| Crystal | System | Method | Remark | BE(Mo 3d5/2) relative to the Fermi edge with single-line experimental calibration [eV] | Molybdenum 3d5/2 core-electron binding energy shift (ΔCEBE) from the same level in the substrate [eV] |
|---|---|---|---|---|---|
| (110) surface of molybdenum with a 2×1 superstructure of oxygen in threefold hollows at half-monolayer coverage | surface Mo atom (bonded to 2 O and 10 Mo, and to C of the adsorbate; 1.1 Å below the adsorbate-free surface's top heavy atom) beside reacted AlMe2(OiPr) (split into C4H10AlO (on Mo and O) and CH3 (on Mo)), surface coverage 0.89 nm⁻² | RPBE ΔSCF on r2SCAN+rVV10 geometries | its lab check passed, but had no case like this; other products may be lower | 228.30 | 0.41 |